compound & symmetry & theory & result \\
\hline
Fe$_{2}$(SeO$_{4}$)$_{3}$ & R$\bar{3}$ & r2SCAN+U & average Fe Bader charge 2.07 e; average Se Bader charge 3.05 e; average O Bader charge -1.11 e \\
C$_{8}$H$_{2}$Cu$_{2}$N$_{12}$O & C2/c & r2SCAN+rVV10 & average Cu Bader charge 1.30 e; average C Bader charge 1.82 e; average O Bader charge -1.20 e; average N Bader charge -1.43 e; average H Bader charge 0.61 e \\
K$_{2}$HfCl$_{8}$ & C2/m & r2SCAN+rVV10 & average K Bader charge 0.88 e; average Hf Bader charge 2.52 e; average Cl Bader charge -0.54 e \\
ordered Ba$_{0.5}$Sr$_{0.5}$WO$_{4}$ & I$\bar{4}$m2 & DFT-r2SCAN & average Ba Bader charge 1.67 e; average Sr Bader charge 1.71 e; average W Bader charge 2.92 e; average O Bader charge -1.15 e \\